Computed values

Compound; Symmetry; System; Functional; Result
YScN2; P3m1; uniaxial [0001] strain of +1%; PET-MAD-S 1.6 (machine-learned potential); "E(ε) − E(0) 1.395 meV atom⁻¹; uniaxial stress (+ tensile, − compressive) 3.383 GPa"
Al3NPAs; P3m1; under biaxial strain of -1% in the (0001) plane; DFT (LDA); "E(ε) − E(0) 2.154 meV atom⁻¹; average in-plane stress (tensile positive) -1.980 GPa"
Ba2CeZrO6; P4/mmm; uniaxial [110] strain of +2.4%; DFT-PBEsol; "E(ε) − E(0) 5.735 meV atom⁻¹; uniaxial stress (+ tensile, − compressive) 4.843 GPa"
K2NiF4-type Sr2MoO4; -; [001]–[100] shear strain: +2.25%; PET-OMat-S (machine-learned potential); "E(ε) − E(0) 1.337 meV atom⁻¹; shear stress τ 1.269 GPa"
wurtzite AlP; P63mc; +2% biaxial strain parallel to (0001), zero out-of-plane strain; DFT-PBEsol; "E(ε) − E(0) 10.39 meV atom⁻¹; average in-plane stress (tensile positive) 3.928 GPa"
CoB; Pnma; -2.25% biaxial strain parallel to (001), zero out-of-plane strain; CHGNet 0.3.0 (machine-learned potential); "E(ε) − E(0) 16.69 meV atom⁻¹; average in-plane stress (tensile positive) -17.27 GPa"
TaNbCN; P4/mmm; uniaxial [001] strain of +1.5%; PET-OMAD-S (machine-learned potential); "E(ε) − E(0) 4.065 meV atom⁻¹; uniaxial stress (+ tensile, − compressive) 7.854 GPa"
CdPO3; R3; uniaxial [0001] strain of -1.2%; DFT-PBEsol; "E(ε) − E(0) 0.358 meV atom⁻¹; uniaxial stress (+ tensile, − compressive) -0.473 GPa"